First-principles data

We ran r2SCAN meta-GGA on orthorhombic Al2CaIr (Cmcm) and found that its unsigned quadrupole coupling constant (QCC) of Al is 13.7 MHz and its highest nuclear quadrupole resonance frequency of aluminum is 4.11 MHz.
When Nb10Ga6C (P-31m) is calculated with r2SCAN meta-GGA, the interband contribution to ε_2 at 3 eV is 16 and the interband contribution to ε_2 at 5 eV is 10.
When monoclinic Au2Ga4Sr3 (C2/m) is calculated with r2SCAN meta-GGA, the width of the energy range where the principal components of Re ε differ in sign is 0.00 eV and the mean imaginary part of the interband dielectric function from 800 to 2500 nm is 28.
When Na3MoN3 (Cc) is calculated with r2SCAN meta-GGA, the density of states effective mass for electrons is 1.0 m₀, the N_C (300 K) is 2.5e+19 cm⁻³, the ΔE to next CB is 0.91 eV, the effective mass of holes is 5.2 m₀, the DOS effective mass m*_DOS (holes) is 4.6 m₀ and the 300 K effective density of valence-band states N_V is 2.5e+20 cm⁻³.